compound  case  theory  remark  core-level C 1s binding-energy shift (relative to C bonded to 2 H, N and C in gaseous NEt3) [eV]
Si(100)-(2×1), with one OH and one H on each dimer, and every OH on the same side of the row  C atom (in a molecule with no bond to the surface; bonded to 2 H, N and C; one of 3 alike) of intact adsorbed NEt3, coverage 0.85 per nm²  PBEsol ΔSCF on r2SCAN+rVV10 geometries  not checked against measurements; the surface is metastable, as it has a lower form  -0.60